Computed values

| Crystal | Space group | System | Theory | Result |
|---|---|---|---|---|
| Au4Ag2Cd3 | C2/m | - | PET-OMAD-S (machine-learned potential) | E_f -0.1 eV per atom |
| (001)-oriented AuNi surface | No. 129 | slab thickness = 13.9 Å | PBEsol | electronic DOS in a window of about ±0.2 eV centered on the Fermi energy 1.100 states/eV per atom; electron spin polarization in an energy window around E_F -62.84 %; highest spin magnetic moment among all atomic sites 0.549 μ_B |